α-stannous oxide, 2D form, 1L; PBE+D3(BJ); electron affinity χ 2.36 eV; vs experimental value: SnO (P4/nmm): electron affinity 3.8 eV (printed film about 4 nm thick, UPS)
zirconium oxide, (100) slab, ~9 Å thick; DFT-PBE; electron affinity χ 2.20 eV